Simulation summary

HfSSe [No. 10], two-dimensional (2D) nanosheet, number of layers: 1 by PBE+D3(BJ) => calculated E_gap 0.57 eV